First-principles data

formula, symmetry, case, theory, result
NaAg₇Ga₈Se₈S₈ (010), P1, -, r²SCAN, surface energy σ 0.39 J/m2
Mg3RhSn, Cmcm, (100) surface, PBEsol, vacuum work function 4.02 eV
Ti5Al2, C2/m, (401) surface, r²SCAN, surface energy σ 1.86 J/m2
tantalum oxide (TaO), Pm3̄m, (100)-oriented surface, r²SCAN, surface energy σ 1.82 J/m2